Simulation summary

When the potassium calcium hafnium selenide K2CaHfSe4 [P2/m] is calculated with HSE06, the calculated widest band gap in the vicinity of the Fermi level is 1.736 eV and the calculated energy of the lowest unoccupied state relative to the highest occupied state is 1.736 eV.